DFT (PBEsol) predicts that a (010) slab of RbLiCd3O4 (Cm, no. 8) (5.5 Å thin film) has a mean nearest-neighbour (NN) spacing of 2.108 Å, an extent of the slab's atomic coordinates along the surface normal of 3.809 Å and a closest atom–atom distance of 1.913 Å.

hybrid DFT (HSE06) predicts that the (001) surface of RbHgSbSe3 (P21/c) (12.6 Å film) has a mean nearest-neighbour (NN) spacing of 2.676 Å, an extent of the slab's atomic coordinates along the surface normal of 13.18 Å and a closest atom–atom distance of 2.401 Å.

DFT (PBEsol) predicts that a (110) slab of CoPtCu2 (P4mm, no. 99) (7.5 Å thin film) has a mean nearest-neighbour (NN) spacing of 2.443 Å, an extent of the slab's atomic coordinates along the surface normal of 5.726 Å and a closest atom–atom distance of 2.404 Å.

hybrid DFT (HSE06) predicts that a (100) slab of Cs2SnCl2I2 (I4/mmm, no. 139) (11.1 Å thin film) has a mean nearest-neighbour (NN) spacing of 3.068 Å, an extent of the slab's atomic coordinates along the surface normal of 8.929 Å and a closest atom–atom distance of 2.575 Å.

DFT (r2SCAN) gives a (11-20) slab of Ta7Mo (R-3m, no. 166) (4.6 Å thin film) a mean nearest-neighbour (NN) spacing of 2.638 Å, an extent of the slab's atomic coordinates along the surface normal of 2.235 Å and a closest atom–atom distance of 2.561 Å.

DFT (r2SCAN) predicts that a (001) slab of MgGaAs (C2, no. 5) (15.0 Å thin film) has a mean nearest-neighbour (NN) spacing of 2.560 Å, an extent of the slab's atomic coordinates along the surface normal of 12.09 Å and a closest atom–atom distance of 2.518 Å.

DFT (r2SCAN) predicts that a (11-20) slab of Hf2ZrNbN4 (P-6m2, no. 187) (7.7 Å thin film) has a mean nearest-neighbour (NN) spacing of 2.139 Å, an extent of the slab's atomic coordinates along the surface normal of 6.312 Å and a closest atom–atom distance of 1.999 Å.

DFT (r2SCAN) predicts that a (0001) slab of V3N2 (R-3c, no. 167) (9.4 Å thin film) has a mean nearest-neighbour (NN) spacing of 1.912 Å, an extent of the slab's atomic coordinates along the surface normal of 8.827 Å and a closest atom–atom distance of 1.845 Å.

DFT (r2SCAN) predicts that the (110) surface of TaSi2C3 (Cmc21) (4.9 Å film) has a mean nearest-neighbour (NN) spacing of 1.846 Å, an extent of the slab's atomic coordinates along the surface normal of 3.430 Å and a closest atom–atom distance of 1.799 Å.

DFT (r2SCAN) predicts that the (010) surface of In8GaBi2 (Immm) (8.0 Å film) has a mean nearest-neighbour (NN) spacing of 3.010 Å, an extent of the slab's atomic coordinates along the surface normal of 8.449 Å and a closest atom–atom distance of 2.903 Å.

DFT (r2SCAN) predicts that the (11-20) surface of Ta4ZnGaC2 (P-6m2) (6.2 Å film) has a mean nearest-neighbour (NN) spacing of 2.200 Å, an extent of the slab's atomic coordinates along the surface normal of 4.611 Å and a closest atom–atom distance of 2.037 Å.

DFT (r2SCAN) gives the (11-20) surface of Pt2AuZn7 (P3m1) (6.4 Å film) a mean nearest-neighbour (NN) spacing of 2.533 Å, an extent of the slab's atomic coordinates along the surface normal of 4.937 Å and a closest atom–atom distance of 2.479 Å.

DFT (r2SCAN) gives the (101) surface of Hf4GeSi (P4/mcc) (6.1 Å film) a mean nearest-neighbour (NN) spacing of 2.720 Å, an extent of the slab's atomic coordinates along the surface normal of 4.557 Å and a closest atom–atom distance of 2.653 Å.

hybrid DFT (HSE06) gives a (010) slab of In3Al2NP4 (Cm, no. 8) (7.8 Å thin film) a mean nearest-neighbour (NN) spacing of 2.217 Å, an extent of the slab's atomic coordinates along the surface normal of 6.656 Å and a closest atom–atom distance of 1.785 Å.

DFT (r2SCAN) predicts that a (010) slab of Rh3CuZn2 (Cmmm, no. 65) (12.6 Å thin film) has a mean nearest-neighbour (NN) spacing of 2.558 Å, an extent of the slab's atomic coordinates along the surface normal of 10.79 Å and a closest atom–atom distance of 2.536 Å.

DFT (PBEsol) gives a (110) thin film of HfPdCu (thickness of about 7 Å, with substitution of the outermost Cu by Co) a mean nearest-neighbour (NN) spacing of 2.590 Å, a separation of the outermost nuclei along the surface normal of 4.762 Å and a shortest interatomic distance between a substituted site and the remainder of the film of 2.490 Å.

HSE06+D3 predicts that a sheet of MgBrAt (C2/m) (2 layers) has a mean nearest-neighbour (NN) spacing of 2.775 Å, a separation of the outermost nuclei along the surface normal of 10.61 Å and an avg. interlayer spacing of 6.997 Å.

DFT (r2SCAN) predicts that a (100) slab of TiV2WN2 (Imm2, no. 44) (3.9 Å thin film) has a mean nearest-neighbour (NN) spacing of 1.974 Å, an extent of the slab's atomic coordinates along the surface normal of 2.829 Å and a closest atom–atom distance of 1.931 Å.

DFT (PBEsol) gives a (11-20) film of CuIrS2 (about 14 Å thick (on the ordered crystal's own axes), with Ti for the outermost Ir) a mean nearest-neighbour (NN) spacing of 2.183 Å, a separation of the outermost nuclei along the surface normal of 12.48 Å and a shortest interatomic distance between a substituted site and the remainder of the film of 2.256 Å.

DFT (PBEsol) gives a (101) thin film of Fe2Co4CGe2 (roughly 12 Å in thickness, a {111} face of the cubic parent, outermost cobalt substituted with iridium) a mean nearest-neighbour (NN) spacing of 2.003 Å, a separation of the outermost nuclei along the surface normal of 11.48 Å and a shortest interatomic distance between a substituted site and the remainder of the film of 2.043 Å.

DFT (r2SCAN) gives the (101) surface of ZrTa5Nb4 (P4/mmm) (9.7 Å film) a mean nearest-neighbour (NN) spacing of 2.760 Å, an extent of the slab's atomic coordinates along the surface normal of 8.703 Å and a closest atom–atom distance of 2.632 Å.

hybrid DFT (HSE06) predicts that the (11-20) surface of Rb2K2CdP2 (R-3m) (8.7 Å film) has a mean nearest-neighbour (NN) spacing of 2.893 Å, an extent of the slab's atomic coordinates along the surface normal of 6.114 Å and a closest atom–atom distance of 2.396 Å.

hybrid DFT (HSE06) gives a (110) slab of Bi2Ge2O7 (C2/m, no. 12) (11.3 Å thin film) a mean nearest-neighbour (NN) spacing of 1.827 Å, an extent of the slab's atomic coordinates along the surface normal of 9.962 Å and a closest atom–atom distance of 1.703 Å.

DFT (r2SCAN) predicts that a (10-10) slab of TiIr3 (P63/mmc, no. 194) (9.5 Å thin film) has a mean nearest-neighbour (NN) spacing of 2.654 Å, an extent of the slab's atomic coordinates along the surface normal of 7.644 Å and a closest atom–atom distance of 2.626 Å.